Simulation summary

rVV10 run on InAt3 [C2/m] finished: lowest zone-center optical phonon frequency (negative if imaginary) = 23.63 cm⁻¹
PBEsol run on Y2Sb [P4/nmm], (100) surface, 4.4 Å film finished: surface energy σ = 1.08 J/m²
r2SCAN+SOC run on Nb2VAu(110) surface [P4/mmm, #123], d_slab = 6.8 Å finished: near-Fermi-level density of states (DOS, window half-width ≈ 0.2 eV) = 0.862 states/eV per atom
mBEEF run on SrIrCuZn [R3m, #160] finished: calculated Eg = 0.00 eV